According to r2SCAN, a (111) slab of Sr2Si3 in Cmcm has a specific surface energy of 0.55 J/m2.
According to r2SCAN, a (01-12) slab of Mo4Sc3 in R-3m has a specific surface energy of 1.79 J/m2.
At the r2SCAN+rVV10 level, the (101) surface of KBaCu2Te4 in I4mm shows a specific surface energy of 0.45 J/m2.
According to r2SCAN, a (10-12) slab of AgLuTe2 in P3m1 has a specific surface energy of 0.31 J/m2.
According to r2SCAN, a (101) slab of CaBaGe in Pnma has a specific surface energy of 0.57 J/m2.
At the r2SCAN level, a (021) slab of In3Pt4Sr2 in Cmce shows a specific surface energy of 0.92 J/m2.
According to r2SCAN, a (001) slab of T2-phase Nb5GeB2 has a specific surface energy of 2.44 J/m2.
When GaP (F-43m) is measured, the surface energy is 2 J/m² (single crystal, (111) face, indentation bend fracture). According to r2SCAN+rVV10, a (10-10) slab of wurtzite gallium(III) phosphide has a specific surface energy of 0.92 J/m2.
At the r2SCAN level, a (21-30) slab of Co4YB in P6/mmm shows a specific surface energy of 2.22 J/m2.
At the r2SCAN level, a (101) slab of Pd2Ge in I4/mmm shows a specific surface energy of 0.96 J/m2.
At the r2SCAN level, the (001) surface of Zr6Ge2O in P4/mnc shows a specific surface energy of 1.53 J/m2.
At the r2SCAN+rVV10 level, a (11-26) slab of Ir3HoGe7 in R-3c shows a specific surface energy of 1.53 J/m2.
At the r2SCAN+rVV10 level, a (010) slab of PbBF4Cl in Pmn21 shows a specific surface energy of 0.37 J/m2.
According to r2SCAN, a (10-2) slab of triclinic magnesium pyroborate has a specific surface energy of 0.60 J/m2.
According to r2SCAN, a (102) slab of AlCu2Si2 in P4/nmm has a specific surface energy of 0.84 J/m2.
At the r2SCAN+rVV10 level, a (01-1) slab of TeSe3O in P1 (remark: may be polar) shows a specific surface energy of 0.31 J/m2.
According to r2SCAN, a (111) slab of MgCu2-type Pt2Ba has a specific surface energy of 0.90 J/m2.
According to r2SCAN, a (110) slab of SnCrCuS4 in Imma has a specific surface energy of 0.59 J/m2.
At the r2SCAN level, a (100) slab of Mo8ZnO10 in I41md shows a specific surface energy of 1.86 J/m2.
According to r2SCAN+rVV10, a (10-1) slab of NiZr2As in P21/m (no spin) has a specific surface energy of 1.84 J/m2.
At the r2SCAN level, a (332) slab of Au3Tm3Sb4 in I-43d (remark: may be polar) shows a specific surface energy of 0.98 J/m2.
At the r2SCAN level, a (10-10) slab of SrBPO5 (strontium borophosphate) in P3121 shows a specific surface energy of 0.68 J/m2.
At the r2SCAN level, a (100) slab of Ir4SrB4 in P42/n shows a specific surface energy of 1.51 J/m2.
At the r2SCAN level, a (11-23) slab of Ni9Mg2La in R-3m shows a specific surface energy of 1.85 J/m2.
At the r2SCAN+rVV10 level, a (10-12) slab of Cd(OH)Cl (cadmium chloride hydroxide) in P63mc (remark: perhaps lowered by a distortion) shows a specific surface energy of 0.63 J/m2.
According to r2SCAN+U, a (010) slab of Ni2V2O7 (nickel pyrovanadate) in P21/c has a specific surface energy of 0.72 J/m2.
According to PBEsol, a (312) slab of Mo7Zr in P4/mmm has a specific surface energy of 3.03 J/m2.
At the r2SCAN+rVV10 level, a (10-11) slab of Cd4NaP3 in R-3m shows a specific surface energy of 0.69 J/m2.
According to r2SCAN+rVV10, the (010) surface of Mn2Pd5Sn in Pbam has a specific surface energy of 1.82 J/m2.
According to r2SCAN+rVV10, a (102) slab of chalcopyrite Ga2AsP has a specific surface energy of 0.95 J/m2.
At the r2SCAN level, the (001) surface of Sr3Pd2As3 in Cmcm shows a specific surface energy of 0.71 J/m2.
At the r2SCAN level, a (001) slab of RhFe6Ge in P4/mmm shows a specific surface energy of 1.91 J/m2.